Simulation summary

Q: What does DFT (r2SCAN) give for CoRh2Te4 (C2/m, No. 12)?
A: The E_f is -0.34 eV per atom.

Task: estimate the r2SCAN+U+rVV10 result for RbSrVCl6 (P312).
Answer: E_f -2.08 eV per atom

Q: What does DFT (r2SCAN) give for ZrIn2Al (P4/mmm, No. 123)?
A: The E_f is -0.29 eV per atom.

Task: estimate the DFT (r2SCAN) result for CaPd4In6 (I-42m, No. 121).
Answer: E_f -0.57 eV per atom

Task: estimate the r2SCAN+rVV10 result for RbNpI2Br6 (P-1).
Answer: E_f -1.18 eV per atom

Task: estimate the DFT (r2SCAN) result for MgSn (Pmmn, No. 59).
Answer: E_f -0.07 eV per atom

Task: estimate the r2SCAN+rVV10 result for K3LaY2Te6 (C2/m, No. 12).
Answer: E_f -1.69 eV per atom

Task: estimate the DFT (r2SCAN) result for CsMgCl3·6H2O (C2/c, No. 15).
Answer: E_f -1.34 eV per atom

Q: What does DFT (r2SCAN) give for Li2EuPb (Fm-3m, No. 225)?
A: The E_f is -0.51 eV per atom.

Task: estimate the DFT (r2SCAN) result for MgMn2AuN (P4/mmm, No. 123).
Answer: E_f -0.57 eV per atom

Task: estimate the DFT (r2SCAN) result for Sr2Ge2S5 (P21/c, No. 14).
Answer: E_f -1.35 eV per atom

Task: estimate the r2SCAN+U result for Fe4O(PO4)2 (P21/c, No. 14).
Answer: E_f -2.06 eV per atom

Q: What does r2SCAN+rVV10 give for Bi2N2Se3 (P-1)?
A: The E_f is -0.22 eV per atom.

Q: What does DFT (r2SCAN) give for BaTa2V2O11 (R-3m, No. 166)?
A: The E_f is -2.99 eV per atom.

Task: estimate the DFT (r2SCAN) result for Pb2V2O5(SeO3)2 (P-1, No. 2).
Answer: E_f -1.70 eV per atom

Task: estimate the DFT (r2SCAN) result for Ti2NiAl (I4/mmm, No. 139).
Answer: E_f -0.44 eV per atom

Q: What does DFT (r2SCAN) give for CaCoZn11 (C2/m, No. 12)?
A: The E_f is -0.14 eV per atom.

Q: What does DFT (r2SCAN) give for Fe2Pt8Au (C2/m)?
A: The E_f is -0.17 eV per atom.

Q: What does DFT (r2SCAN) give for Y4RhAu3 (P4/mmm)?
A: The E_f is -0.90 eV per atom.

Q: What does DFT (r2SCAN) give for Ca2PdPt3 (R-3m)?
A: The E_f is -0.95 eV per atom.

Q: What does r2SCAN+rVV10 give for Rb3Y3NpS8 (R-3m, No. 166)?
A: The E_f is -2.10 eV per atom.

Q: What does DFT (r2SCAN) give for Ba3Sr3Ca (P63/m, No. 176)?
A: The E_f is -0.04 eV per atom.

Task: estimate the DFT (r2SCAN) result for Y4AuO7 (C2/m, No. 12).
Answer: E_f -3.11 eV per atom

Q: What does r2SCAN+U give for Cs2HgPuBr6 (Pmmn, No. 59)?
A: The E_f is -1.63 eV per atom.

Q: What does r2SCAN+rVV10 give for C21H28N2O6 (P1, No. 1)?
A: The E_f is -0.24 eV per atom.

Q: What does DFT (r2SCAN) give for ZrPd6Pt2 (P42/mnm, No. 136)?
A: The E_f is -0.48 eV per atom.

Q: What does r2SCAN+rVV10 give for TlBiZnCl6 (P-31c)?
A: The E_f is -1.27 eV per atom.

Q: What does DFT (r2SCAN) give for Hf3PdPt2Zn2Al (Amm2, No. 38)?
A: The E_f is -0.87 eV per atom.

Task: estimate the DFT (r2SCAN) result for Hf2Ni4AlSi3 (P-4m2, No. 115).
Answer: E_f -0.75 eV per atom

Q: What does r2SCAN+rVV10 give for ZrBrCl2 (Amm2)?
A: The E_f is -1.93 eV per atom.

Q: What does r2SCAN+rVV10 give for C4H5LiO2 (C2/c, No. 15)?
A: The E_f is -0.62 eV per atom.

Task: estimate the r2SCAN+rVV10 result for SbOF (P21/c, No. 14).
Answer: E_f -1.92 eV per atom